{"compound": "quartz (O2Si)", "space_group": "P3_221", "system": "pair made of a N atom occupying an O lattice site and a Ge atom occupying a Si lattice site, charge 0, C1 symmetry, local vibrational mode: the only one, an asymmetric Si-N-Ge stretch, in a phonon gap", "method": "HSE06 at r²SCAN's lattice", "remark": "its lab check passed, but had no case like this", "harmonic wavenumber [cm-1]": 991}
{"compound": "adsorbate-free Si(001)-(2x1)", "system": "band of the Ge-Si stretch of SiH2 bonded to C and Ge (mixed with the motion of the slab's own bonds; one mode per cell) at the reacting site after the step SiH3CH3(g) → SiH2CH3* + H* (at the two atoms of one dimer (bare Si and bare Ge)), A_cell = 2.4 nm²", "method": "DFT (PBEsol)", "remark": "the product may have lower forms", "harmonic wavenumber [cm-1]": 345}